Simulation summary

According to DFT-r2SCAN, an O atom (bonded to 1 In, 1 Ga and 1 Zn; 3.53 Å from the defect) at interstitial H (charge -1; as a hydroxyl; nearest metals In at 2.6 Å, Zn at 2.6 Å, Ga at 2.7 Å, Ga at 2.8 Å and In at 3.0 Å) in InGaZnO4 in the amorphous phase (remark: not checked against measurements; a learned potential made the glass; metals trap two of the electrons, and in HSE06 such forms are almost never as stable as charge +1; includes a lasting rearrangement of the glass; without the cell's charged background, about 0.2 eV higher per unit of positive charge; with the core hole its sign may differ) has an initial-state O 1s binding-energy shift (relative to its element's mean in the defect-free film) of -0.21 eV and an initial-state O 1s binding-energy shift (relative to the same atom without the defect) of -0.42 eV.